Crystal  Space group  Case  Method  Remark  Result
Mg2BN2Br  -  (010)-oriented film, slab thickness of about 10 Å  DFT (PBEsol)  -  ionization potential 5.26 eV
CsCrSe2  R-3m, no. 166  neutral vacancy on the Cs sublattice, 52-atom supercell, elemental reference states  SevenNet-0 (machine-learned potential)  -  defect formation energy 1.03 eV
TaVMn2Ir2Al2  P-4m2, no. 115  neutral Ir antisite on the vanadium site, 32-atom supercell, elemental reference states  MS-PBEl  doubtful: it includes the strain energy of another functional's geometry  defect formation energy 1.99 eV
Ba2HfSe4  I4/mmm, no. 139  (100) surface plane, 5.1 Å thick  PET-OMAD-S (machine-learned potential)  -  surface energy 0.31 J/m²
AgCuIn2Te4  I-42m, no. 121  (100) surface plane, 9.5 Å thick  HSE06 hybrid DFT  -  ionization potential 5.62 eV
MoCu2Al6  P-3m1  Fe substituting for Mo, 1 in 4  r2SCAN meta-GGA  -  substitution energy -0.44 eV
InGa2P2As  Imm2  -  r²SCAN+SOC  -  volume 22.8 Å³ per atom
Nb2Rh5Pt5  C2/m  (100) surface, 15.6 Å film  HISS  doubtful: it includes the strain energy of another functional's geometry  surface energy 2.47 J/m²
VGeO4  I41md  (110) surface, 4.4 Å film  LDA+U  -  net moment 0.17 μB per atom
SnSi6  C2/m, no. 12  neutral vacancy on the Si sublattice (site 3 of 6), periodic cell with 42 atoms  BEEF-vdW  -  calculated gap between filled and empty levels 0.000 eV
ScZrNi2  Fm-3m, no. 225  (110) surface plane, 11.1 Å thick  SevenNet-l3i5 (machine-learned potential)  -  surface energy 0.97 J/m²
CrIr3  P63/mmc, no. 194  neutral vacancy on the Ir sublattice, Ir-rich case, periodic cell with 24 atoms  rVV10  doubtful: it includes the strain energy of another functional's geometry  defect formation energy 1.89 eV
BeCd4Se4S  I-4, no. 82  -  DFT (PBEsol)  -  mean electron mass 0.10 electron masses
RhNiAuIn  F-43m  -  DFT (PBEsol)  -  density of states within about 0.4 eV of the Fermi level 0.661 states/eV per atom
Mg4Pd5Au4  C2/m, no. 12  Hg at the Au position (site 1 of 2), 25% Hg doping  HSE06 hybrid DFT  -  density of states within about 0.4 eV of the Fermi level 0.268 states/eV per atom
Ge2Si3C3  Pm  -  PET-MAD-S 1.6 (machine-learned potential)  -  volume 12.9 Å³ per atom
Rh5InAl4  P4/mmm, no. 123  (101) surface plane, 8.7 Å thick  DFT-LDA  -  calculated band gap 0.00 eV
Mn3Ge  P63/mmc, no. 194  (10-11) surface plane, 12.0 Å thick  r2SCAN meta-GGA  doubtful  surface energy 1.43 J/m²
Li2MgTiO4  I-4m2, no. 119  (100) surface plane, 4.0 Å thick  r2SCAN meta-GGA  -  ionization potential 5.97 eV
CaMgY2  P4/mmm, no. 123  -  DFT (PBEsol)  -  volume 31.0 Å³ per atom
Sc12TiIn3  P4/mmm, no. 123  neutral Ti antisite on the Sc site (site 3 of 5), 32-atom supercell, elemental reference states  BEEF-vdW  doubtful: it includes the strain energy of another functional's geometry  defect formation energy 0.53 eV
MgPb2Se3  P-3m1  Te substituting for Se (next to 6 Pb), 1 in 12  r2SCAN meta-GGA  -  lattice constant a 4.207 Å; lattice constant c 10.53 Å; mean distance from the doped site to its 6 nearest neighbours 3.146 Å; change in volume per atom 1.598 %
TiMo2  -  (110)-oriented film, slab thickness of about 11 Å  DFT (PBEsol)  -  density of states within about 0.2 eV of the Fermi level 0.944 states/eV per atom
A15 V3Pd  -  As at the vanadium position, substitution level 1/24  mBEEF  -  density of states within about 0.4 eV of the Fermi level 1.163 states/eV per atom